formula & symmetry & functional & energy relative to the Pm-3m structure [meV/atom] \\
\hline
PbHfO3 & I4/m & DFT (PBE) & 23.45 \\